DFT results

According to r2SCAN+rVV10, the La$_{4}$Pb(101) surface (I4/m) has a work function φ of 2.8 eV. According to PBE, the AuS$_{2}$V(11$\bar{2}$0) surface (P$\bar{6}$m2) has a work function φ of 4.7 eV.